Calculations on Cl diffusion along the coincidence interface of Rh(111) with TiN(001) (16:11 lattice match, 4.3° rotation, strains of 2.4% and -0.8% in TiN) with RPBE (remark: the same calculation in r2SCAN missed its lab check; an idealized interface) yield an energy of the substitutional Cl above the most stable state of Cl there of 0.00 eV and an energy of the pair of substitutional Cl and a vacancy on Rh sites above the most stable state of Cl there of 0.04 eV.
With PBEsol, we obtain for Cl diffusion along the Σ5 (310)[001] symmetric tilt grain boundary in fcc Cu (remark: the same calculation in r2SCAN missed its lab check) an energy of the substitutional Cl above the most stable state of Cl there of 0.00 eV, an energy of the pair of substitutional Cl and a vacancy on Cu sites above the most stable state of Cl there of 0.03 eV and an energy of the Cl interstitial or interstitialcy above the most stable state of Cl there of 0.29 eV.